First-principles data

According to PBEsol on HSE06 geometries, a gold atom occupying a gallium lattice site in wurtzite gallium nitride (charge +1, spin 3/2, about C3v symmetry, nucleus: Ga with 4 N at 1.94 to 1.95 Å, 5.52 Å from the atom with the most spin, mean of 3 alike) has a C$_{Q}$(⁶⁹Ga) of 1.81 MHz and a local spin population from Voronoi analysis of -0.001 electrons.

At the r2SCAN on HSE06 geometries level, an oxygen vacancy paired with a zinc atom occupying a gallium lattice site in beta-gallium oxide (charge 0, spin 1/2, on the O site with 3 Ga at a mean 1.91 Å and the Ga site with 6 O at a mean 2.00 Å, about C1 symmetry, nucleus: Ga with 5 O at 1.91 to 1.98 Å, 3.51 Å from the atom with the most spin) (remark: this charge is never the stable one) shows a C$_{Q}$(⁶⁹Ga) of 30.3 MHz and a local spin population from Voronoi analysis of 0.059 electrons.